Formula & Theory & Calculated functional's gap in the rock-salt form [eV] \\
\hline
wurtzite lanthanum nitride & the relaxation of a second structure type (r²SCAN+rVV10) & 0.12 \\